formula & space group & system & theory & calculated largest spacing between adjacent energy levels near the Fermi level [eV] & calculated energy gap between occupied and unoccupied states [eV] \\
\hline
Pb$_{7}$Se$_{6}$Te & P$\bar{1}$ & - & DFT-HSE06 & 0.805 & 0.805 \\
PbLa$_{2}$I$_{2}$ & P$\bar{3}$m1 & V$_{\mathrm{Pb}}$[0], simulation box of 35 atoms & MS1 & 0.262 & 0.000 \\